Simulation summary

At the r²SCAN level, TiFeRhSn (space group F-43m) shows a DOS(E_F) of 0.34 per eV per atom.
According to r²SCAN+rVV10, K3IrBr6 (space group P21/c) has a cell volume per atom of 31.2 Å3/atom.